DFT results

ωB97M-V/SMD//B3LYP-D4 gives the first transition state in the aqueous oxidation of the Si-Si bond of SiH(GeH3)2-SiH3 (a cluster model of SiGe) by HO2⁻ (3 further explicit waters, etchant at 1 mol/L, multistep oxidation; at this point: Si-O forms) a Si-Si Wiberg bond order (bond to the leaving group) of 0.99, a central Si atomic charge (IAO) of 0.10 e and an IAO charge q(Si) of the leaving atom of 0.45 e. r²SCAN gives an O atom (bonded to 1 In and 2 Ga; 3.82 Å from the defect) at interstitial H (charge +1; as a hydroxyl; nearest metals Ga at 2.5 Å, In at 2.7 Å, Ga at 2.9 Å, Ga at 3.2 Å and In at 3.2 Å) in amorphous In-Ga mixed oxide with a molar In-to-Ga ratio of 3:1 (remark: such values missed their lab check; a learned potential made the glass) a ¹⁷O quadrupolar coupling constant C_Q of 6.13 MHz and a quadrupole asymmetry parameter η of 0.17. PBEsol ΔSCF on r²SCAN+rVV10 geometries predicts that an O atom (in C13H17HfO4; bonded to C and Hf; accepting an H bond from O) of the adsorbed product of the step O-Hf(MeCp)2(OMe)* + O3 → O-Hf(MeCp)(OMe)(MeCpO3)* (earlier: Hf(MeCp)2Me(OMe) binds at O-H and loses Me as CH4) on α-cristobalite SiO2(101) with 4.9 single silanols per nm² (coverage 0.61 per nm²) (remark: not checked against measurements; the product may have lower forms) has a core-level O 1s binding-energy shift (relative to O bonded to C and Hf in gaseous Hf(MeCp)2Me(OMe)) of 0.97 eV. PBEsol on rescaled r²SCAN geometries predicts that a free-standing 0.49 nm thick (100) film of Ni2Si (Pnma) (12 atomic layers, both faces Ni-terminated and cut 0.63 Å above the next Ni layer, 300 K, current along [010]) (remark: not checked against measurements) has a conductance per unit width in the ballistic limit (Fermi energy shifted by -0.2 eV) of 6.13 G₀/nm, a conductance per unit width in the ballistic limit (Fermi energy shifted by -0.1 eV) of 5.16 G₀/nm, a conductance per unit width in the ballistic limit (Fermi energy shifted by +0.1 eV) of 4.86 G₀/nm and a conductance per unit width in the ballistic limit (Fermi energy shifted by +0.2 eV) of 4.80 G₀/nm. ωB97M-V//ωB97X-D3(BJ) predicts that the gas-phase dissociation SnH3Ph⁺ → SnH2Ph + H⁺ (remark: not checked against measurements) has a dissociation energy D_0 of 7.80 eV. ωB97M-V/C-PCM//B3LYP-D4 gives Sn–O bond cleavage in the tin silicate cluster model Sn(OH)$_{3}$–OSi(OH)$_{3}$ by HF with H$_{3}$O⁺ in aqueous solution (pathway with the new ligand coordinating to the metal first, 3 additional explicit waters, preformed etchant complex at 1 mol/L) (remark: this method missed its lab check; in ωB97M-V/SMD it lies below a neighboring minimum, so is no barrier from that side; includes the metal's uptake of water; the metal may hold too few waters; forms with a further bridge, which can be much lower, were left out) a relative Gibbs energy of TS2 (2 H transfers, 25 °C, separated reactants = 0) of -75.5 kJ/mol. LAK on r²SCAN geometries predicts that an In atom (neighbours O at 2.10, 2.12, 2.16, 2.19 and 2.35 Å; nearest metal Ga at 2.87 Å; 3.74 Å from the defect) at an O vacancy (charge +2; the missing O was bonded to 2 Ga and 1 Zn; nearest metals Ga at 1.8 Å, Zn at 2.0 Å, Ga at 2.7 Å, Zn at 3.0 Å and Zn at 3.5 Å) in amorphous phase of In-Ga-Zn-O with 1:3:6 cation stoichiometry (remark: such values missed their lab check, which had only other elements; a learned potential made the glass; includes a lasting rearrangement of the glass) has a C_Q (e²qQ/h) of ¹¹⁵In of -122 MHz and a quadrupole asymmetry parameter η of 0.68. PBE0-D3(BJ)//ωB97X-D3(BJ) gives gaseous CI (name: iodomethylidyne radical) (remark: not checked against measurements) a vertical ionization energy of 8.84 eV, a vertical electron affinity EA_v of 1.57 eV, an AEA of 1.81 eV and an anion vertical electron detachment energy (VEDE) of 2.06 eV. r²SCAN+rVV10 predicts that a surface Si atom (bonded to 2 Si and 3 Ti, and to O of the adsorbate; 0.1 Å above the adsorbate-free surface's top heavy atom) beside reacted N2O (split into N2 (on Ti) and O (on Si and Ti)) on clean C54-TiSi$_{2}$(001) (θ = 0.64 nm⁻²) (remark: the thin slab distorts; the surface is metastable, as it has a lower form; other products may be lower) has a shortest Si-Si bond distance of 2.51 Å, a largest bond length d(Si–Si) of 2.55 Å, a length of the shortest silicon–titanium bond of 2.65 Å, a length of the longest silicon–titanium bond of 2.85 Å and a Si–O bond length to the adsorbate of 1.67 Å. r²SCAN predicts that Al vacancy in Ni2Al3 (P-3m1) (the 1a Al site) has a defect relaxation volume (180-site supercell) of -5.1 Å3 and a vacancy-to-nearest-Ni distance of 2.38 Å. CCSD(T)//ωB97X-D3(BJ) gives the gas-phase electron-impact dissociative ionization e + CFClBr$_{2}$ → CFClBr⁺ + Br + 2e a thermochemical threshold at 0 K of 10.61 eV. HSE predicts that amorphous indium gallium zinc oxide (In:Ga:Zn = 5:1:3 in atomic ratio) with interstitial oxygen (at a site where it rests at charge 0 as a peroxide ion, with O bonded to Zn at 2.02 Å, Zn at 2.10 Å, In at 2.23 Å, and O bonded to Zn at 2.00 Å, In at 2.31 Å) (remark: a learned potential made the glass; not checked against measurements, and a related check on crystals missed; one site in one model) has an E(-2/0) - E$_{VBM}$ of 1.25 eV. ωB97M-V/SMD//B3LYP-D4 gives Si(OSiH$_{3}$)$_{3}$–CH$_{3}$ + HF·H$_{3}$O⁺ (aqueous Si–C cleavage, low-k OSG cluster model) (3 additional explicit water molecules, 1 M preassociated etchant, associative pathway) (remark: this method missed its lab check; the change with temperature is unreliable) an overall free-energy barrier ΔG‡ (80 °C, largest climb from the reactants or any earlier minimum) of 185.5 kJ/mol and a log10 of the pseudo-first-order Eyring rate constant per bond in s⁻¹ at 80 °C and 1 mol/L preassociated etchant of -14.6. LAK on r²SCAN geometries gives an O atom (bonded to 2 In, 1 Ga and 1 Zn; 3.30 Å from the defect) at an O vacancy holding one H (charge -1; as H on metal; the missing O was bonded to 3 In and 1 Zn; nearest metals In at 1.7 Å, In at 2.1 Å, In at 2.5 Å, In at 2.7 Å and Zn at 3.7 Å) in amorphous phase of In-Ga-Zn-O with 3:1:2 cation stoichiometry (remark: such values missed their lab check; a learned potential made the glass; it may ionize in a larger cell; metals trap two of the electrons, and in HSE06 such forms are almost never as stable as charge +1) a ¹⁷O quadrupolar coupling constant C_Q of 3.08 MHz. r²SCAN gives a Zn atom (bonded to 4 O; to 5 O without the defect; 2.61 Å from the defect) at an O vacancy (charge 0; the missing O was bonded to 2 In and 2 Zn; nearest metals In at 1.4 Å, Zn at 2.2 Å, Zn at 2.6 Å, Zn at 2.6 Å and In at 2.7 Å) in amorphous phase of In-Ga-Zn-O with 5:1:6 cation stoichiometry (remark: not checked against measurements; a learned potential made the glass; with the core hole its sign may differ) an initial-state ΔBE(Zn 1s) vs. the Zn mean in the defect-free film of 0.37 eV and a Zn 1s binding energy shift without final-state effects, relative to the same atom in the absence of the defect of 0.27 eV. GGA-PBEsol predicts that polar orthorhombic (Pca21) Hf$_{0.5}$Zr$_{0.5}$O$_{2}$ with Ga on 6.25% of the cation sites and compensating vacancies on 1.56% of the O sites ((001) layer strained biaxially by -3%, random alloy modelled by a single Hf$_{15}$Zr$_{15}$Ga$_{2}$O$_{63}$ SQS, no domain walls, long axis as 1 and polarization direction as 3, fluorite taken as the nonpolar reference) (remark: not checked against measurements) has an elastic constant C$_{44}$ of 74 GPa, an elastic constant C$_{55}$ of 80 GPa and an elastic constant C$_{66}$ of 128 GPa. scalar-relativistic PBE0 predicts that an isolated neutral O–Ru atom pair (lowest-lying state found, measured from the free-atom dissociation limit) (remark: not checked against measurements) has a pair interaction energy at an interatomic distance of 1 Å of 32.56 eV, a pair interaction energy at an interatomic distance of 1.1 Å of 16.24 eV, a pair interaction energy at an interatomic distance of 1.2 Å of 6.741 eV, a pair interaction energy at an interatomic distance of 1.3 Å of 1.367 eV, a pair interaction energy at an interatomic distance of 1.4 Å of -1.868 eV and a pair interaction energy at an interatomic distance of 1.5 Å of -3.588 eV. optB88-vdW//rev-vdW-DF2 gives the reaction 5 Al(N(CH3)2)3(g) + TiCpCl3(g) → TiAl2(s) + 3 AlCl(g) + 15 CH3NCH2(g) + 5/2 C2H2(g) + 15/2 H2(g) (remark: this method missed its lab check, putting depositions too far uphill) a ΔE$_{rxn}$ (electronic) of 32.04 eV, a reaction free energy ΔG(T = 200 °C, p$_{i}$ = 1 bar for each gas) of 12.96 eV, a reaction free energy ΔG(T = 300 °C, p$_{i}$ = 1 bar for each gas) of 9.61 eV and a reaction free energy ΔG(T = 400 °C, p$_{i}$ = 1 bar for each gas) of 6.25 eV. HSE06 on r²SCAN geometries gives a single added K atom in borophosphosilicate glass of composition B:P:Si = 3:2:14 (charge: +1, configurational average over supercells) (remark: not checked against measurements; the glass is a bond-switching model) a barrier for 10 Å migration out of its deepest site of 2.05 eV. PBEsol on HSE06 geometries gives the mean line of the regular O atoms inside the amorphous Al2O3 in a stack of amorphous Al$_{2}$O$_{3}$ film on amorphous InGaZn$_{4}$O$_{7}$ (remark: one small model of the interface) a SD of the initial-state O 1s CLS over atomic sites of 0.35 eV. PBE0-D3(BJ)/SMD//B3LYP-D4 gives the breaking of the Si-O bond in a cluster model of SiO$_{2}$, Si(OSiH$_{3}$)F$_{2}$-OSiH$_{3}$, on reaction with H$_{3}$PO$_{4}$ in the aqueous phase (1 M etchant, 3 more waters treated explicitly, associative channel) (remark: this method missed its lab check; the change with temperature is unreliable) a base-10 logarithm of the per-bond Eyring rate in s⁻¹ at 80 °C and an etchant concentration of 1 mol L⁻¹ of 2.2 and a base-10 logarithm of the per-bond Eyring rate in s⁻¹ at 160 °C and an etchant concentration of 1 mol L⁻¹ of 2.1. r²SCAN+rVV10 predicts that SiMe3(NHSiMe3) adsorbed on Ru(0001), with a full layer of H in fcc hollows (non-dissociative adsorption, θ = 0.99 nm⁻²) has a q$_{ads}$ (Bader, net) of -0.02 e and a Φ(with adsorbate) − Φ(without adsorbate) of -0.01 eV. harmonic transition-state theory on RPBE//rev-vdW-DF2 gives the CH$_{2}$C* + O* → CHC* + OH* step on the (111) surface of Ir a log10 of the forward rate constant in s⁻¹ at 200 °C, per site at unit coverages of -2.8, a log10 of the forward rate constant in s⁻¹ at 300 °C, per site at unit coverages of 0.0, a log10 of the forward rate constant in s⁻¹ at 400 °C, per site at unit coverages of 2.0 and a lg(k$_{rev}$/s⁻¹) at 300 °C, site-normalised, unit coverages of 7.4. r²SCAN+rVV10 with HSE06 band edges predicts that interstitial Ru in As2Se3 (C2/m) (in the growth that favours it most, with chemical potentials relative to the elements of -1.42 eV for Ru) (remark: a lower state may be missing; the guest may have taken a host atom's site; not checked against measurements) has a charge-state +3 formation energy (E$_{F}$ at the VB maximum) of 1.07 eV.